[RPBE//rev-vdW-DF2] elementary step SiH4* → SiH3* + H* on the Si termination of tetragonal MoSi2(112) at 12.1 nm⁻² O precoverage, A = 1.24 nm² (remark: not checked against measurements; the surface itself rearranges; the layer has a lower arrangement that the search missed; may include a further rebuilding of the surface): reaction energy at infinite separation of the adsorbed species = 0.09 eV
[optB88-vdW//r2SCAN+rVV10] Si0.5Ge0.5(100), with OH on each dimer's Si and H on its Ge, on alternate sides of the row, reaction O-H* + SiMe3(NMe2) → O-SiMe3* + HNMe2 (SiMe3(NMe2) = (dimethylamino)trimethylsilane), supercell area of 1.22 nm² (remark: not checked against measurements; one random arrangement of the alloy): ΔE_rxn (separated reactants → adsorbed products) = -1.45 eV, reaction energy between isolated reactants and isolated products = -1.05 eV, product desorption energy = 0.40 eV
[rev-vdW-DF2] the reaction Si2H6* → SiH3SiH2* + H* on Si-terminated TiSi(210) (axes b < c < a) (remark: not checked against measurements; an adsorbate has partly split): reaction energy at infinite separation of the adsorbed species = -0.30 eV
[rev-vdW-DF2//r2SCAN+rVV10] Si(100)-(2×1), with one Cl on each dimer atom, etch step (*Si)SiCl3 + *Si-Cl → *Si-*Si + SiCl4(g) (SiCl4 leaving, with a neighbour's Cl; once the site has reacted with 2 Cl2), 1.18 nm² cell (remark: r2SCAN+rVV10 missed its lab check on desorption; includes the strain of a crowded layer): reaction energy to the separated products = -0.60 eV